Simulation summary

crystal & space group & system & theory & remark & specific surface energy [J m-2] & experiment \\
\hline
B2 NiAl & Pm-3m & (110) surface, 18.2 Å film & PW91 & doubtful: it includes the strain energy of another functional's geometry & 1.5 & - \\
ThReB$_4$ & Cmmm, no. 65 & (010) surface, 9.5 Å film & DFT-PBEsol & - & 2.6 & - \\
titania(B) & - & (001) surface, 6.3 Å film & SevenNet-0 (machine-learned potential) & - & 0.3 & TiO2 (rutile, P42/mnm): mean surface energy 2.2 J/m² (surface enthalpy) \\
yttrium tantalate & P2$_1$, no. 4 & (001) surface, 5.3 Å film & DFT-PBEsol & - & 1.8 & - \\